Computed values

Crystal  Symmetry  System  Theory  Formation enthalpy [eV]
As2 Ba1 Pt2  I4/mmm, #139  neutral arsenic-on-platinum antisite (As(Pt)) (4-fold site), vs. pure elements, 30 atoms/cell  r2SCAN  0.58
Pd1 Sc1 Si1  P31m, #157  neutral native scandium interstitial (Scᵢ), vs. pure elements, 27 atoms/cell  PBEsol  3.42